{"formula": "orthorhombic CrVSbTe₃", "sg": "Pnma", "xc": "r²SCAN+rVV10", "crystal density [g/cm^3]": 6.50, "atomisation energy per atom [eV/atom]": 3.51, "density of states at the Fermi level [per eV per atom]": 0.205}